Computed values

| Crystal | Space group | System | Functional | Result |
|---|---|---|---|---|
| alpha-germanium monoselenide | Pnma | zinc interstitial (Zn_{i}) | HSE06 hybrid DFT | distance from the Zn atom to its nearest neighbour, Se (charge +2) 2.43 Å; distance from the Zn atom to its nearest neighbour, Ge (charge 0) 2.43 Å |
| alpha-arsenic(III) selenide | - | zinc interstitial (Zn_{i}) | r2SCAN+rVV10 | distance from the Zn atom to its nearest neighbour, Se (charge +2) 2.57 Å; distance from the Zn atom to its nearest neighbour, As (charge 0) 2.41 Å |
| wurtzite cadmium selenide | - | zinc-on-cadmium substitution (ZnCd) | DD-RSH-CAM | distance from the Zn atom to its nearest neighbour, Se (charge 0) 2.50 Å; displacement of the Zn atom from the lattice site (charge 0) 0.01 Å |
| cristobalite-like germanium diselenide | I-42d | zinc-on-germanium substitution (ZnGe) | r2SCAN+rVV10 | distance from the Zn atom to its nearest neighbour, Se (charge 0) 2.30 Å; displacement of the Zn atom from the lattice site (charge 0) 1.10 Å; distance from the Zn atom to its nearest neighbour, Se (charge -2) 2.43 Å; displacement of the Zn atom from the lattice site (charge -2) 0.01 Å |